First-principles data

r2SCAN+rVV10 run on B4-type AlN with 25% of its cation sites occupied by B, columnar dopant ordering along the c axis, no external stress, supercell composition Al36B12N48 finished: longitudinal sound speed along c at open circuit = 10.93 km/s
DFT-r2SCAN run on wz-Al0.67Sc0.33N with O impurities on 12.5% of anion lattice sites, compensated by vacancies on 4.17% of cation lattice sites, stress-free, Al30Sc16N42O6 SQS supercell, one configuration finished: longitudinal sound speed along c at open circuit = 8.52 km/s